DFT results

According to DFT (PBEsol), ZrSnSe4 in Cmmm has a density of states N(E) averaged over approximately EF ± 0.2 eV of 0.193 states/eV per atom.
At the AM05 level, Ta3Hf4 in Imm2 (pressure: 6 GPa) shows a density of states N(E) averaged over approximately EF ± 0.2 eV of 1.257 states/eV per atom.
At the DFT (r2SCAN) level, Co2ThGe2 in P4/nmm (ferromagnetic (100) planes stacked antiferromagnetically) shows a density of states N(E) averaged over approximately EF ± 0.2 eV of 0.676 states/eV per atom and an energy relative to the ferromagnetically initialized state of 2.22 meV per Co atom.
According to DFT (r2SCAN), VTi4N5 in R-3m (under biaxial strain of +0.75% in the (11-20) plane) has a density of states N(E) averaged over approximately EF ± 0.2 eV of 0.462 states/eV per atom, an energy difference ΔE with respect to the unstrained lattice of 1.861 meV atom⁻¹ and a mean biaxial stress (tension positive) of 4.567 GPa.
At the DFT (PBE) level, ZrMoN2 in P-6m2 (-1.5% biaxial strain in the (0001) plane) shows a density of states N(E) averaged over approximately EF ± 0.2 eV of 0.238 states/eV per atom, an energy difference ΔE with respect to the unstrained lattice of 9.178 meV atom⁻¹ and a mean biaxial stress (tension positive) of -8.868 GPa.
At the DFT (LDA) level, NiAgRu6 in P-6m2 (at the lattice parameters of Co6AgNi) shows a density of states N(E) averaged over approximately EF ± 0.2 eV of 1.200 states/eV per atom.
At the DFT (r2SCAN) level, TaGe in F-43m shows a density of states N(E) averaged over approximately EF ± 0.2 eV of 0.699 states/eV per atom and an average Fermi velocity of 4.257 10⁵ m/s.
According to DFT (LDA), La2SbO2 in I4/mmm (remark: doubtful) has a density of states N(E) averaged over approximately EF ± 0.2 eV of 0.168 states/eV per atom.
According to DFT (PBE), simple cubic Ge has a density of states N(E) averaged over approximately EF ± 0.2 eV of 0.483 states/eV per atom, an average Fermi velocity of 14.10 10⁵ m/s, a Voigt–Reuss–Hill shear modulus of 23.70 GPa, an E_VRH of 63.74 GPa, a c11 of 145.6 GPa and a c12 of 29.80 GPa. Experimentally, Ge (Fd-3m) has a shear modulus of 54.5 GPa (isotropic aggregate from single-crystal elastic constants) and a Young's modulus of 138 GPa.
According to DFT (PBEsol), NaLiTe2 in P63/mmc (-1.5% biaxial strain in the (0001) plane) (remark: doubtful) has a density of states N(E) averaged over approximately EF ± 0.2 eV of 0.078 states/eV per atom.
At the DFT (PBEsol) level, NiCoRu in P2_1/m shows a density of states N(E) averaged over approximately EF ± 0.2 eV of 1.443 states/eV per atom, a spin polarization near the Fermi level of -16.43 % and a maximum local spin moment of 1.054 μ_B.
According to TPSS, cubic perovskite SrNbO3 in Pm-3m (on the lattice of BaNbO3) has a density of states N(E) averaged over approximately EF ± 0.2 eV of 0.257 states/eV per atom.